Simulation summary

Task: estimate the PBEsol result for monoclinic HfTaSi4 (space group P2_1/m).
Answer: mean Ta–neighbor distance (10 nearest neighbors) 2.715 Å